Formula; Space group; System; Functional; Remark; Result
AlN; -; complex of a native N interstitial and H in an interstitial position, charge -2, Cs symmetry, local vibrational mode: the 3rd highest of 4; r2SCAN; -; "fraction of the mode's kinetic energy localized on the defect's H atom 0.92; vibration angle of the defect's H atom with respect to the c-axis 14 deg"
magnesium-doped ZnO, hexagonal BN-like polymorph with planarity enforced, 16.7% cation-site doping; -; +2% biaxial strain relative to the wurtzite phase's (0001) plane, one Zn40Mg8O48 SQS cell; r2SCAN; not checked against measurements; relative energy (wurtzite film = 0) 130.2 meV per formula unit
InN; -; -; PBEsol (partly with r2SCAN force constants) + 3- and 4-phonon and isotope scattering; "not checked against measurements; the host's gap nearly or wholly closes in this functional"; "mode-averaged phonon scattering rate at room temperature for a frequency of 0.5 THz 1.7 ns⁻¹; mode-averaged phonon scattering rate at room temperature for a frequency of 1 THz 3.0 ns⁻¹; mode-averaged phonon scattering rate at room temperature for a frequency of 1.5 THz 5.5 ns⁻¹; mode-averaged phonon scattering rate at room temperature for a frequency of 2 THz 11 ns⁻¹; mode-averaged phonon scattering rate at room temperature for a frequency of 3 THz 37 ns⁻¹; mode-averaged phonon scattering rate at room temperature for a frequency of 4 THz 23 ns⁻¹"
amorphous InGaZnO4 (a-InGaZnO4); -; "O atom (bonded to 1 In, 1 Ga and 1 Zn; 3.40 Å from the defect) at an O vacancy (charge 0; the missing O was bonded to 1 In, 1 Ga and 2 Zn; nearest metals In at 1.7 Å, Zn at 1.9 Å, Zn at 2.1 Å, Ga at 2.6 Å and In at 3.3 Å)"; HSE06 on r2SCAN geometries; "such values missed their lab check; a learned potential made the glass; the sign means little, as η is near 1"; ¹⁷O quadrupolar coupling constant C_Q 3.94 MHz
Ru(0001) (clean surface); -; ordered monolayer of the thiol C11H22S (R-SH → RS* + ½ H2, R = undec-10-enyl), molecular coverage 5.29 nm⁻², 1 per periodic cell; rev-vdW-DF2; "this kind of calculation missed its lab check; such changes were mostly too negative"; Φ_coated − Φ_uncoated -2.07 eV
amorphous SiO2 with 4.1 OH per nm²; -; "Mo(CO)6 adsorbed on a full inhibitor layer of benzotriazole (bound by benzotriazole + OH* → C6H4N3* + H2O; 2.1 per nm²), less one molecule per cell,, 1.45 nm² cell"; transition-state theory on optB88-vdW//r2SCAN+rVV10; "not checked against measurements; one patch of a glass that a learned potential made; the reference layer relaxed to a lower form; the slab has a lower form; with estimated vibrations"; "Arrhenius activation energy Ea,des for desorption of the intact molecule, T = 250 °C 0.66 eV; lg(k_des/s⁻¹), molecular desorption, T = 150 °C 8.6; lg(k_des/s⁻¹), molecular desorption, T = 250 °C 10.1; lg(k_des/s⁻¹), molecular desorption, T = 350 °C 11.1"
periodic bulk crystal of ZnF2; P42/mnm; etch reaction ZnF2(s) + HNMe2(g) → ZnF(NMe2)(g) + HF(g); r2SCAN+rVV10; -; ΔE_overall per atom removed 3.42 eV
gas-phase reaction Ti(N(CH3)2)2Cl2 → Ti(CH3NCH2)(N(CH3)2)Cl2 + H; -; -; a collision-limit estimate on PBE0-D3(BJ) with Lindemann falloff; not checked against measurements; decadic logarithm of the maximum rate coefficient in s⁻¹ at 300 °C in 100 Pa of N2 -12.8
AlH(CH3CH(CH3)O) on the Al-terminated Al3Ti(110) surface; -; -; rev-vdW-DF2; this method missed its lab check; E_f (vs. Al(s), CH4(g), H2O(g), H2(g)) 0.00 eV
otherwise Br-covered Si(001)-2×1; -; reaction SiH2Cl2(g) → SiH2Cl* + Cl* (dissociative adsorption) at the two atoms of one dimer (bare Si and bare Si), 2.36 nm² cell; RPBE//r2SCAN+rVV10; not checked against measurements; "adsorption energy prior to reaction, negative for binding 0.17 eV; E(product) − E(separated reactants) -1.03 eV"
the reaction C2H4* → CH2CH* + H* on Mo(111); -; -; r2SCAN+rVV10//rev-vdW-DF2; not checked against measurements; ΔrE for separately adsorbed species -0.12 eV
carbon at the Σ3 (111)[1-10] symmetric tilt grain boundary in fcc rhodium; -; solute coverage of one atom per 0.75 nm²; RPBE; only its sign in r2SCAN was checked against measurements; solute-induced change in the work of separation per solute atom in the Rice-Wang model, solute staying where cleavage leaves it (negative = embrittling) -0.28 eV
breaking of the Si-N bond by H2PO4⁻(aq) in SiN_x modeled as the cluster Si(NHSiH3)2(OH)-NHSiH3; -; 3 additional explicit water molecules, 1 M etchant, associative mechanism; PBE0-D3(BJ)/SMD//B3LYP-D4; "this method missed its lab check; ωB97M-V's Si-N barriers are far below those from measured etch rates"; "free energy of activation ΔG_act (25 °C, max. rise from reactants or any prior minimum) 52.1 kJ mol⁻¹; log₁₀(k_TST/s⁻¹) per bond (25 °C, [etchant] = 1 M) 3.7"
formation of MnCl⁺ by gas-phase elimination of atomic O from the rearranged molecular ion MnOCl⁺; -; -; ωB97M-V//ωB97X-D3(BJ); "not checked against measurements; a ground state's spin is unsure"; energy of dissociation at 0 K 1.91 eV
gas-phase reaction Ni(MeCp)2 → Ni(MeCp) + MeCp; -; -; PBE0-D3(BJ); -; "d_min(Ni-C) to the leaving ligand in the reactant 2.175 Å; maximum Ni–C bond distance to the dissociating ligand in the undissociated reactant 2.187 Å; total Wiberg-Mayer bond order to the leaving ligand 0.89; Q_Bader(L), L = leaving ligand, reactant geometry -0.42 e; unrelaxed electronic dissociation energy 380 kJ mol⁻¹"
amorphous In-Ga-Zn oxide (In:Ga:Zn = 2:1:2); -; O atom (bonded to 1 In, 1 Ga and 1 Zn at 1.90 to 2.08 Å), defect-free, quenched sample 1; HSE06 on r2SCAN geometries; "such values missed their lab check; a learned potential made the glass"; ¹⁷O quadrupolar coupling constant C_Q 3.29 MHz
2H-MoTe2; -; Si on the Te site; r2SCAN+rVV10; -; "Bader charge on Si for defect charge state q = 0 0.10 e; Bader charge on Si for defect charge state q = -1 -0.07 e"
clean monoclinic ZrO2(001) surface; -; etch step HBr(g) → Br (on 2 Zr) + H (on 1 O) (HBr splitting its H-Br bond, starting over Zr and O), simulation cell of 1.07 nm²; r2SCAN+rVV10; "the surface is metastable, as it has a lower form; charges from the smooth valence density"; Bader charge summed over all atoms from the incoming gas in the adsorbed-product configuration -0.02 e
reaction Cu(hfac)2* → Cu(hfac)* + hfac* on Al-terminated θ-CuAl2(001); -; hfac: hexafluoroacetylacetonate; harmonic transition-state theory on optB88-vdW//rev-vdW-DF2; "the same calculation in rev-vdW-DF2 missed its lab check on barriers; the surface itself rearranges; it probably has a faster way to split"; log₁₀(k_−1/s⁻¹), reverse step, per site with θ = 1 for each reacting adsorbate, T = 300 °C -0.9
SiCl2N(CH3)2 adsorbed on Si/Ti-terminated C54-TiSi2(131) (axes a < b < c); -; -; RPBE//rev-vdW-DF2; "the same calculation in rev-vdW-DF2 missed its lab check; some starts fell apart, so it may be short-lived"; formation energy with respect to gaseous CH4, NH3, SiH4, HCl and H2 -0.31 eV
the gas-phase ion-pair formation e⁻ + Mo(OMe) → Mo⁺ + OCH3⁻ + e⁻; -; -; r2SCAN-D4//ωB97X-D3(BJ); not checked against measurements; thermodynamic threshold energy at 0 K 9.01 eV
Ge; -; Bi–vacancy pair (E center), net spin moment: 2 μB for charge -1, 1 μB for charge -2; DD-r2SCAN; "the spin is unsure; depends on the cell's size; from an extrapolated curve; such barriers missed their lab check, and real ones can be far lower"; ΔEb for electron capture, q = -1 (classical, from potential energy curves along the configuration coordinate) 0.61 eV
interstitial O in amorphous In-Ga-Zn oxide (In:Ga:Zn = 1:3:2); -; at a site where it rests at charge 0 as a peroxide ion, with O bonded to Ga at 1.89 Å, In at 2.13 Å, and O bonded to Ga at 1.93 Å, In at 2.55 Å; HSE06 (relaxed in HSE06); "a learned potential made the glass; not checked against measurements, and a related check on crystals missed; one site in one model"; correlation energy U -1.03 eV
Al0.25Ga0.75N with Si3N4 films on its polar faces; -; "N atom (bonded to 3 Si at 1.76 to 1.82 Å; 3.3 Å from the defect's centre; 1.5 Å into the amorphous Si3N4 from the interface at the N face (000-1) of Al0.25Ga0.75N) at an N vacancy (charge +1; 1.4 Å into the amorphous Si3N4 from the interface at the N face (000-1) of Al0.25Ga0.75N) in a stack"; r2SCAN ΔSCF on HSE06 geometries; "atoms' shifts narrowly missed their lab check; one small model of the interface; atoms move off their sites; includes this model's interface dipole"; N 1s core-level shift relative to the mean binding energy inside defect-free Al0.25Ga0.75N 0.62 eV
reaction OsH2(g) + e⁻ → OsH(g) + H⁻(g); -; -; r2SCAN-D4//ωB97X-D3(BJ); not checked against measurements; thermodynamic threshold energy at 0 K 2.34 eV
wurtzite Al0.75Sc0.25N with O on 6.25% of the anion sites and compensating vacancies on 2.08% of the cation sites; -; (0001) film at -1% biaxial strain, one quasi-random Al35Sc12N45O3 cell; r2SCAN+rVV10; this method missed its lab check; square of the thickness-mode electromechanical coupling factor kt 10.7 %
SiCH3* dissociation to CH3* and Si* on CoSi(100) with mixed Co/Si termination; -; -; rev-vdW-DF2; this method missed its lab check; transition-state energy relative to the adsorbed reactant 0.90 eV
non-crystalline Hf2Si2O5N2; -; reaction Hf-N + H2O → Hf-OH + H-N of one molecule with one Hf-N bond, one representative reaction site, 2.08 Å bond, target Hf linked to 5 O and 2 N, leaving-group N linked to 1 Si and 2 Hf at 106° and 122° to that bond; rev-vdW-DF2 on r2SCAN+rVV10 geometries; "barely checked against measurements; a learned potential made the glass; other bonds change too; probably about 0.2 eV too low, to judge by coupled cluster on molecules; the search is unsure in glasses with a metal; includes the molecule's move from another atom, where it may react more easily; the attacked bond doesn't fully break"; E_act with respect to the molecule's most favorable state next to the bond 1.61 eV
non-crystalline Al2O3 with 7.2 surface OH groups per square nanometer; -; "reaction MoCl5 → MoCl4* + Cl* at a full inhibitor layer of dichlorodimethylsilane (bound by SiMe2Cl2 + H* → SiC2H6Cl* + HCl; 3.6 per nm²), less one molecule per cell,, A = 1.11 nm² per cell"; optB88-vdW//r2SCAN+rVV10; "not checked against measurements; one patch of a glass that a learned potential made; the slab has a lower form"; "ΔE‡ relative to the separated reactants 0.42 eV; activation barrier relative to the adsorbed state 1.29 eV; TS energy on the inhibited surface relative to that on the uninhibited surface, each at its best site 2.00 eV"
slab model of the tetragonal Hf0.5Zr0.5O2 (001) surface (P42/nmc, free-standing, 6 cation layers); -; indexed with a = 3.6 Å, b = 3.6 Å, c = 5.2 Å, Hf and Zr on alternating planes, each surface with 2 × (2 F in place of one O) per 26 Å²; r2SCAN+rVV10; "not checked against measurements; the film left that phase as it relaxed, and what it became depends on the search"; "half the slab's total excess 2D stress along the 5.06 Å lattice vector (tensile positive) 1.30 N/m; half the slab's total excess 2D stress perpendicular to the 5.06 Å lattice vector (tensile positive) -3.59 N/m; absolute off-diagonal in-plane component of the excess stress tensor per face, with one axis along the 5.06 Å cell edge 0.02 N/m"
gas-phase ligand exchange between RhH(CO)4 and AlCl3 to form RhCl(CO)4 and AlHCl2; -; -; PBE0-D3(BJ)//ωB97X-D3(BJ); not checked against measurements; ΔHr(T = 298 K) 143.8 kJ mol⁻¹
Si/Ti-terminated Ti5Si3(0001) with one Ti atom 5.1 Å below the surface replaced by Ru; -; -; BEEF-vdW on rescaled rev-vdW-DF2 geometries; the same calculation in rev-vdW-DF2 missed its lab check on pure metals; formation energy of substitutional Ru on the Ti site (referenced to the elemental solids) 0.60 eV